Within DFT (PBEsol), trigonal In2AlSb3 [P3m1] (remark: doubtful: the gap is so narrow that the bands may be crossed or inverted) is found to have a computed minimum direct band gap of 0.113 eV.